Compound; Symmetry; Case; Functional; Remark; Result
Zr3S2Se2Te2; P-3m1; -1% biaxial strain in the (0001) plane; BEEF-vdW; -; volume 28 Å³ per atom
Lu3TlC; Pm-3m; -; PBEsol; -; "density of states within about 0.2 eV of the Fermi level 0.116 states/eV per atom; shear modulus (Hill average) 80.09 GPa; Young's modulus (Hill average) 187.6 GPa; elastic constant C11 216.1 GPa; elastic constant C12 34.52 GPa; elastic constant C44 73.67 GPa"
AgCuMgI4; Aem2; -; DD-r²SCANH; -; calculated band gap 4.0 eV
Ti4ZnSiC2; P-6m2; -; HISS; -; calculated band gap 0.0 eV
Mo2HfN2; Immm; -; vdW-DF3-opt1; -; volume 12 Å³ per atom
Pt3Fe5Mn2; P2/m; -; PBEsol+DMFT; -; "largest lasting moment of a d shell in the paramagnet 2.311 μB; largest instantaneous moment of a d shell 2.859 μB"
PtGeNiSi3; Pm; -; HSE06; -; density of states within about 0.4 eV of the Fermi level 0.228 states/eV per atom
CoV; Pm-3m; -; PET-OMat-S (machine-learned potential); -; volume 12 Å³ per atom
CuNi2; P-3m1; +1.5% biaxial strain in the (0001) plane; PBEsol; -; "orbital moment of the most magnetic element 0.040 μB; energy relative to the unstrained cell 6.080 meV/atom; mean in-plane stress, positive in tension 5.807 GPa"
ScAsS4; I-4; -; r2SCAN; -; lowest optical phonon at the zone centre (negative if imaginary) 79.06 cm⁻¹
BaMgCu5P2; P4/mmm; on the lattice of BaMgNi5P2; r2SCAN; doubtful; density of states within about 0.2 eV of the Fermi level 0.223 states/eV per atom
Cd2PbSeTe2; P3m1; at 2 GPa; PET-OMAD-S (machine-learned potential); -; volume 34 Å³ per atom
BaGe3Te4; Pm; -; G0W0+BSE; -; median energy of the optical transitions 2.693 eV
CuNi3; Pmmn; -; EAM (force field); -; volume 11 Å³ per atom
Sn3Si; Imm2; at 0.5 GPa; r2SCAN; -; volume 31 Å³ per atom
MoWSSe3; Pm; +1.6% uniaxial strain along [010]; GFN1-xTB (tight binding); doubtful: it relaxed to a cell whose proportions differ from the given one's by over 8%; "hole mass (harmonic mean over directions) 1.036 m_e; energy relative to the unstrained cell 2.220 meV/atom; uniaxial stress, positive in tension 2.318 GPa"